Calculated properties

With r2SCAN meta-GGA, we obtain for a Ga atom (bonded to 4 O and 1 H; to 4 O without the defect; 1.71 Å from the defect) at interstitial H (charge -1; as H on metal; nearest metals Ga at 1.6 Å, Ga at 1.7 Å, Ga at 2.8 Å, Ga at 3.0 Å and Ga at 3.1 Å) in amorphous Ga-Zn oxide (Ga:Zn = 5:1) (remark: not checked against measurements; a learned potential made the glass; usually not the lowest form at this charge; without the cell's charged background, about 0.2 eV higher per unit of positive charge; with the core hole its sign may differ) a ΔEB(Ga 1s, initial state) with respect to the pristine-film Ga average of -0.02 eV and a Ga 1s binding energy shift in the initial-state approximation, relative to the same atom without the defect of -0.13 eV.